First-principles data

compound  case  method  remark  result
Si  interstitial O next to interstitial O, charge 0, Cs symmetry, local vibrational mode: the 4th highest of 4  r2SCAN meta-GGA  -  harmonic wavenumber ν̃ 660 cm^-1; harmonic mode frequency ω (¹⁸O/¹⁸O defect instead of ¹⁶O/¹⁶O) 653 cm^-1
(0001) surface of β-Si$_3$N$_4$ bearing 6.0 NH$_2$ and 6.0 NH per square nanometer  band of the bend of NH bonded to two Si (the highest in wavenumber of 4 such; one mode per cell) at the reacting site after the step N-HfCl3* + NH3 → N-HfCl2(NH2)* + HCl (earlier: HfCl4 binds at N-H and loses Cl as HCl), in-plane cell area of 1.5 nm²  r2SCAN+rVV10  such values missed their lab check in r2SCAN+rVV10; the product may have lower forms  band position (harmonic approximation) 1282 cm^-1; harmonic wavenumber after deuteration (H → D) 1025 cm^-1
a-SiO$_2$ terminated by OH at an areal density of 4.1 nm⁻²  band of the O-H stretch of OH bonded to Si (2 modes per cell) at the reacting site before the step O-H* + SiH3(NiPr2) → O-SiH3* + HNiPr2, in-plane cell area of 1.5 nm²  DFT (PBEsol)  such values missed their lab check in r2SCAN+rVV10; one small patch, and a learned potential made the glass  intensity-weighted mean harmonic frequency 3741 cm^-1
ferroelectric orthorhombic HfO$_2$  C substituting for O next to Sc substituting for Hf, charge -1, at a 3-fold site of O, C1 symmetry, local vibrational mode: the only one  HSE06 at r2SCAN's lattice  its lab check passed, but had no case like this; the structure may be metastable in r2SCAN; may lie within the host's longitudinal optical band  harmonic wavenumber ν̃ 852 cm^-1